First-principles data

formula & symmetry & functional & remark & E$_{f}$ [eV per atom] & experimental value \\
\hline
TaCu & Cmcm, no. 63 & PBEsol & - & 0.1 & - \\
Mo$_{2}$CrRuN$_{4}$ & P$\bar{3}$m1, no. 164 & RPA@r²SCAN & - & -0.2 & - \\
Ru$_{5}$Ni$_{2}$Si$_{4}$ & P3m1, no. 156 & PBEsol & - & -0.4 & - \\
BaAu2AlSn & P4/nmm & PET-MAD-S 1.6 (machine-learned potential) & - & -0.7 & - \\
MnHfF$_{6}$ & R$\bar{3}$, no. 148 & PBEsol & - & -3.3 & - \\
CsKNH$_{5}$ & Cm, no. 8 & HSE06 & - & -0.3 & - \\
WAu$_{4}$ & I4/mmm, no. 139 & PBEsol & - & 0.2 & - \\
TaPd2Cu & I4/mmm & PBEsol & - & -0.3 & - \\
La$_{3}$RhPd$_{2}$Ga$_{3}$ & P$\bar{6}$2m, no. 189 & r2SCAN & - & -0.9 & - \\
V2PdLi & P4/mmm & PBEsol & - & 0.1 & - \\
Nb$_{2}$PdS$_{4}$ & C2/m, no. 12 & HSE06 & - & -1.0 & - \\
chalcopyrite CdSiAs$_{2}$ & - & PET-OMAD-S (machine-learned potential) & - & -0.1 & formation enthalpy -74.5 kJ/mol \\
C$_{6}$ClI$_{2}$N$_{3}$O$_{6}$ & C2, no. 5 & r²SCAN+D3(BJ) & doubtful: it includes the strain energy of another functional's geometry & 0.0 & - \\
MoSn$_{2}$S$_{2}$Se$_{4}$ & C2/m, no. 12 & HSE06 & doubtful: it includes the strain energy of another functional's geometry & -0.4 & - \\
Co$_{6}$GaAl$_{5}$ & Cmmm, no. 65 & optB88-vdW & doubtful: it includes the strain energy of another functional's geometry & -0.6 & - \\
Hf$_{3}$VFe$_{4}$ & P4/mmm, no. 123 & MACE-MPA-0 (machine-learned potential) & - & -0.2 & - \\
BeHg3Se2Te2 & Cmm2 & HSE06 & doubtful: it includes the strain energy of another functional's geometry & -0.3 & - \\
MgZn$_{3}$W$_{4}$S$_{16}$ & C2, no. 5 & PBEsol & - & -0.5 & - \\
PdF2 & Fm-3m & vdW-DF2 & - & -1.2 & PdF2 (phase not stated): formation enthalpy -112 kcal/mol (298 K) \\
Fe$_{2}$Pt$_{5}$Ni$_{3}$ & C2/m, no. 12 & r2SCAN & doubtful: it includes the strain energy of another functional's geometry & -0.2 & - \\
Zr2Nb3Cr & R-3m & LDA & doubtful: it includes the strain energy of another functional's geometry & 0.1 & - \\
C15 TaCo$_{2}$ & Fd$\bar{3}$m, no. 227 & r²SCAN+rVV10 & - & -0.1 & - \\
Cu2Nb2SeS5 & Cm & WC & doubtful: it includes the strain energy of another functional's geometry & -0.8 & - \\
La$_{2}$AgGa & Fm$\bar{3}$m, no. 225 & r2SCAN & - & -0.5 & - \\